Simulation summary

Within r2SCAN, a Zn atom (bonded to 4 O; 3.57 Å from the defect) at an O vacancy (charge 0; the missing O was bonded to 2 In and 2 Zn; nearest metals In at 1.7 Å, Zn at 1.8 Å, In at 2.4 Å, Ga at 3.0 Å and Zn at 3.5 Å) in non-crystalline InGaZnO$_4$ (remark: such values missed their lab check; a learned potential made the glass; includes a lasting rearrangement of the glass) is found to have a quadrupole coupling C_Q of ⁶⁷Zn of 17.2 MHz and a field-gradient asymmetry η of 0.56.